Simulation summary

Calculations on tetra-auricupride (AuCu) (+0.5% biaxial strain in the (001) plane) with DFT (PBEsol) yield a lowest q = 0 optical phonon frequency ν_opt (minus sign if imaginary) of 144.8 cm-1.

Calculations on trigonal CuAl2 (P-3m1) with PET-OMat-S (machine-learned potential) yield a lowest q = 0 optical phonon frequency ν_opt (minus sign if imaginary) of 102.2 cm-1.

Calculations on rhombohedral NaAsF6 (R-3) with DFT (PBE) yield a lowest q = 0 optical phonon frequency ν_opt (minus sign if imaginary) of 53.15 cm-1, an average electronic part of the relative permittivity of 1.840, a polarization-averaged long-wavelength refractive index of 1.356 and an optical birefringence (extraordinary minus ordinary) of 0.000.

Calculations on Ge2BiTaO6 (Amm2) with MACE-MPA-0 (machine-learned potential) yield a lowest q = 0 optical phonon frequency ν_opt (minus sign if imaginary) of 58.93 cm-1.

Calculations on cubic AcH2 (Fm-3m) (-0.75% uniaxial strain along [111]) with SevenNet-l3i5 (machine-learned potential) yield a lowest q = 0 optical phonon frequency ν_opt (minus sign if imaginary) of 705.1 cm-1.

Calculations on cubic HfRuSi (F-43m) with MACE-MPA-0 (machine-learned potential) yield a lowest q = 0 optical phonon frequency ν_opt (minus sign if imaginary) of 130.3 cm-1.

Experiment gives unstrained HfO2 (phase not stated) an electronic permittivity of 4 (from refractive index squared) and a refractive index of 1.95 (infrared). Calculations on ferroelectric orthorhombic HfO2 (-2% uniaxial strain along [100]) with DFT (PBEsol) yield a lowest q = 0 optical phonon frequency ν_opt (minus sign if imaginary) of 123.7 cm-1, an average electronic part of the relative permittivity of 5.079 and a polarization-averaged long-wavelength refractive index of 2.254.

With DFT (PBEsol), we obtain for tetragonal Y2BiO2 (I4/mmm) (+1.5% biaxial strain in the (001) plane) a lowest q = 0 optical phonon frequency ν_opt (minus sign if imaginary) of 57.97 cm-1.

Calculations on monoclinic NaHS (P21/m) (+5.4% shear strain between [001] and [010]) with DFT-LDA yield a lowest q = 0 optical phonon frequency ν_opt (minus sign if imaginary) of 80.03 cm-1.

With DFT (PBEsol), we obtain for CuAu-ordered Al0.5In0.5As (+0.8% uniaxial strain along [110]) a lowest q = 0 optical phonon frequency ν_opt (minus sign if imaginary) of 68.17 cm-1.

Calculations on orthorhombic CaYAl8 (Cmmm) with PET-OMat-S (machine-learned potential) yield a lowest q = 0 optical phonon frequency ν_opt (minus sign if imaginary) of 60.85 cm-1.

Calculations on BN (Fmm2) (-2% uniaxial strain along [010]) with rev-vdW-DF2 yield a lowest q = 0 optical phonon frequency ν_opt (minus sign if imaginary) of 739.4 cm-1.